Task: estimate the DFT-PBE result for a neutral Pd-on-Se antisite in pyrite-type palladium diselenide (24-atom supercell, Pd-rich conditions).
Answer: formation energy E_f 0.38 eV

Task: estimate the BLYP result for a neutral Nb-site vacancy in ferroelectric LN (R3c, no. 161) (40-atom cell, μi = μi(pure element)) (remark: doubtful: it includes the strain energy of another functional's geometry).
Answer: formation energy E_f 16.57 eV

Task: estimate the DFT-PBE result for a neutral La vacancy in La3AgGeS7 (P63) (24-atom cell, from the pure elements).
Answer: formation energy E_f 8.11 eV

Task: estimate the DFT (LDA) result for a neutral P-on-Ti antisite in a sheet of TiPBr (36-atom cell, μi = μi(pure element)) (remark: doubtful: it includes the strain energy of another functional's geometry).
Answer: formation energy E_f 2.04 eV

Q: What does DFT-PBEsol give for a neutral Al-site vacancy in Mg3Pt2Al (Fd-3m, no. 227) (24-atom cell, μi = μi(pure element)) (remark: doubtful)?
A: The formation energy E_f is 2.54 eV.

Q: What does PET-OMat-S (machine-learned potential) give for a neutral S-on-Se antisite (site 4 of 4) in ordered CdS0.5Se0.5 (Pm, no. 6) (32-atom cell, μi = μi(pure element))?
A: The formation energy E_f is -0.04 eV.

Task: estimate the DFT (r2SCAN) result for a neutral O-site vacancy (site 1 of 2) in ordered Ga1.5Al0.5O3 (R3, no. 146) (40-atom cell, μi = μi(pure element)).
Answer: formation energy E_f 5.35 eV

Task: estimate the MS2 result for neutral B in an interstitial position in gallium (Cmce, no. 64) (32-atom cell, μi = μi(pure element)) (remark: doubtful: it includes the strain energy of another functional's geometry).
Answer: formation energy E_f 2.31 eV

Q: What does PET-OMat-S (machine-learned potential) give for a neutral As interstitial in Ga4AlAs5 (Cm) (30-atom cell, from the pure elements)?
A: The formation energy E_f is 3.09 eV.

Task: estimate the PET-OMat-S (machine-learned potential) result for a neutral Si-site vacancy in ordered Ge0.5Si0.5O2 (P2_1/c, no. 14) (36-atom cell, μi = μi(pure element)).
Answer: formation energy E_f 13.82 eV

Task: estimate the PET-OMAD-S (machine-learned potential) result for a neutral As-site vacancy in Ga3AsSb2 (Imm2, no. 44) (30-atom cell, μi = μi(pure element)).
Answer: formation energy E_f 2.70 eV

Q: What does DFT-PBEsol give for a neutral Sn interstitial in Cs2SnBrI5 (I4mm) (36-atom cell, from the pure elements) (remark: doubtful)?
A: The formation energy E_f is -0.42 eV.

Q: What does DFT-PBE give for a neutral Pt-on-Si antisite in HfPtSi (Pnma, no. 62) (24-atom cell, μi = μi(pure element))?
A: The formation energy E_f is 1.24 eV.

Task: estimate the PBEsol+D3(BJ) result for a neutral F interstitial in GeSi3O8 (C2) (24-atom cell, from the pure elements) (remark: doubtful: it includes the strain energy of another functional's geometry).
Answer: formation energy E_f 0.46 eV

Q: What does PET-MAD-S 1.6 (machine-learned potential) give for neutral F in an interstitial position in ThAgPO (P4/nmm, no. 129) (32-atom cell, μi = μi(pure element))?
A: The formation energy E_f is -2.10 eV.

Task: estimate the DFT (r2SCAN) result for a neutral Cr-on-Mo antisite in MoCr2Si6 (C222, no. 21) (36-atom cell, μi = μi(pure element)) (remark: doubtful: it includes the strain energy of another functional's geometry).
Answer: formation energy E_f 0.64 eV